one-shot HSE06 on r2SCAN+rVV10 orbitals and geometries run on free-standing (101) slab of tetragonal (P42/nmc) HfO2 with 6 cation layers, indexed on a 3.6 × 3.6 × 5.2 Å cell, bare, doped with 1 Al for Hf and 1 F for O per 45 Å² cell, dopants in the outermost cation layer (remark: not checked against measurements; the doped film is only metastable) finished: solution energy (taking up corundum and HF and giving off monoclinic HfO2 and H2O) = -0.956 eV per Al